First-principles data

At the MACE-MPA-0 (machine-learned potential) level, Al₃FeTi₂ (space group No. 194) shows a volume of 15.0 Å^3/atom.